Calculated properties

At the AM05 level, PbGe2C (space group #160) shows a formation energy of 0.71 eV per atom.